r2SCAN+rVV10 gives monoclinic BaSr₂Ir intermetallic (space group Cm, No. 8) a Fermi-level DOS including spin-orbit effects of 0.55 per eV per atom.
DFT (r2SCAN) predicts that the (100) surface plane of tetragonal SrCoZn₂Ga intermetallic (space group P4/mmm, No. 123) (CoZnGa termination above SrZn) has an E_vac − E_F of 4.64 eV.
DFT (r2SCAN) predicts that the (10-10) surface of Sr5(PO4)3Cl (space group P63/m) (ending in half a plane of Sr over 2 O and, on the other side, ending in half a plane of Sr over O) has an average surface formation energy of 0.96 J/m², an occupied surface-state energy referenced to the valence band top of 0.81 eV, an energy separation of unfilled surface states below the conduction-band bottom of 1.59 eV and an azimuthally averaged mean surface stress (tensile > 0) of -0.1 N/m.
hybrid DFT (HSE06) predicts that Zn on Cu's site in LiCuO (space group I4/mmm) has a transition level ε(+/0) measured from the VBM of 1.60 eV, a transition level ε(+/0) measured down from the CBM of 0.69 eV, a transition level ε(0/-) measured from the VBM of 2.01 eV and a transition level ε(0/-) measured down from the CBM of 0.28 eV.
DFT (r2SCAN) predicts that a cubic scandium fluoride(110) slab (space group Pm3̄m, No. 221) (half a layer of F termination above ScF) has an occupied surface-state energy referenced to the valence band top of 1.14 eV and a direction-averaged surface stress (tensile positive) of -0.7 N/m.
hybrid DFT (HSE06) gives the (100) surface of Sr2NbO3N (space group Cmcm) (ending in O over Sr, from the bulk band edges) an ionization potential (IP) of 3.40 eV.
hybrid DFT (HSE06) predicts that interstitial Cu in CaF2 (space group Fm-3m) has a full width at half maximum of the emission band at 300 K for electron capture at charge +2 of 0.92 eV.
DFT (r2SCAN) gives an isolated Ni solute atom in D022 titanium trialuminide (space group I4/mmm, No. 139) (remark: it replaces Ti; with a chemical potential of -1.72 eV for the replaced atom) a heat of solution with respect to the pure elemental solute of -0.42 eV.
r2SCAN with HSE06 band edges gives the point defect Al_Zn in rhombohedral ordered ZnSe₀.₈S₀.₂ (space group R3m, No. 160) (3a site (0, 0, 0.2), most favorable growth conditions for the defect) a formation energy at the VBM for charge state +1 of -1.31 eV and a formation energy at the VBM for charge state 0 of 1.11 eV.
DFT (r2SCAN) predicts that the (01-12) surface of Ga2Hf5N3 (space group R-3m) (ending in Ga over Hf, Hf, N and HfN) has a vertical relaxation of surface gallium (negative towards the centre of the slab) of -0.32 Å.
r2SCAN+U predicts that the (101) surface plane of orthorhombic Sr₃Fe₂O₅ (strontium iron oxide) (space group Immm, No. 71) (half a layer of Sr termination above Sr and O) has a calculated band gap at the surface of 0.73 eV.
DFT (r2SCAN) predicts that the (100) surface plane of orthorhombic YMg₂Pt intermetallic (space group Cmcm, No. 63) (YMg₂Pt termination above YMg₂Pt) has an E_vac − E_F of 3.45 eV.
r2SCAN with HSE06 band edges gives the point defect Mg_Li in trigonal Li₃SmSb₂ (lithium samarium antimonide) (space group P3̄m1, No. 164) (2d position, fractional coordinates 1/3, 2/3, 0.15) (remark: 4f levels left out) a transition level ε(+/0) measured from the VBM of 0.07 eV and a transition level ε(+/0) measured down from the CBM of 0.00 eV.
DFT (r2SCAN) predicts that a tetragonal Ba₃GeO₅(101) slab (space group P4/ncc, No. 130) (half a layer of O termination above O, O, Ba₂O, O, Ba₂Ge₂, O, Ba₂O, O, O, 2 O and O) has an E_surf of 0.72 J/m².
r2SCAN+U predicts that a triclinic SrFe₂(P₂O₇)₂(112) slab (space group P1̄, No. 2) (O termination above half a layer of O and O, from the bulk band edges) has an EA of 6.08 eV.
hybrid DFT (HSE06) predicts that the (221) surface of BiMg2O2(PO4) (space group Cmcm) (ending in O over O, from the bulk band edges) has an EA of 2.75 eV.
r2SCAN with HSE06 band edges gives the point defect Va_O in monoclinic Fr₂ZrW₃O₁₂ (francium zirconium tungsten oxide) (space group C2, No. 5) (Wyckoff position 4c at (0.13, 0.69, 0.69)) (remark: further charges may be stable) an emission FWHM at 300 K for hole capture in charge state +1 of 0.68 eV.
r2SCAN with HSE06 band edges predicts that Cr on Zn's site in clinopyroxene ZnSiO3 (space group C2/c) (site 4e at 0 0.77 0.25, in the growth that favours it most) has a defect formation energy E^f for a mid-gap Fermi level of 0.56 eV.
DFT (r2SCAN) gives the (100) surface plane of triclinic Ag₃FeF₈ (silver iron fluoride) (space group P1, No. 1) (Ag termination above 4 F, from the bulk band edges) an EA of 7.05 eV.
hybrid DFT (HSE06) predicts that a trigonal ordered Mg₀.₁₂₅Zn₀.₈₇₅O(112̄0) slab (space group P3m1, No. 156) (half a layer of Zn₄O₄ termination above MgZn₃O₄, from the bulk band edges) has an ionization potential (IP) of 7.09 eV.
DFT (r2SCAN) gives a B_Mg-Ga_Mg pair in rocksalt magnesium oxide (remark: B_Mg–Ga_Mg(-2) has rearranged away from the named sites) a metastable transition level ε(-/2-) measured from the VBM of 4.93 eV.
DFT (r2SCAN) gives monoclinic La₅O₂NS₄ (space group C2/m, No. 12) an E_form of -2.81 eV atom⁻¹.
DFT (r2SCAN) gives the (001) surface of Sc11Si10 (space group I4/mmm) (ending in half a plane of Sc over Sc4Si8) an E_vac − E_F of 2.75 eV.
DFT (r2SCAN) gives a cubic Ba₂MgSeO₆(111) slab (space group Fm3̄m, No. 225) (half a layer of Mg termination above Ba, from the bulk band edges) an EA of 2.41 eV.